Simulation summary

AgZnGaSe3 in Cm | r²SCAN+rVV10 | energy of a vacancy of Se in a face 1.86 eV
CaY2HfSe6 in Fdd2 | r²SCAN+rVV10 | energy of a vacancy of Se in a face 3.70 eV
Hf2Se6Th in P-31m, element: Se | r²SCAN+rVV10 | energy of a vacancy of Se in a face 4.23 eV
Cu3In2GaSe6 in C2 | r²SCAN+rVV10 | energy of a vacancy of Se in a face 1.73 eV